First-principles data

formula	space group	case	functional	remark	vacancy–solute binding energy, positive for attraction [eV]
NiAl	Pm-3m	vacancy-mediated migration of niobium, on the Ni sublattice, in a pair with one Ni vacancy	RPBE on r2SCAN geometries	not checked against measurements	0.16
IrAl	Pm-3m	Si migration by the vacancy mechanism, on Al's site, paired with a vacancy of Al	optB86b-vdW on r2SCAN geometries	not checked against measurements	0.29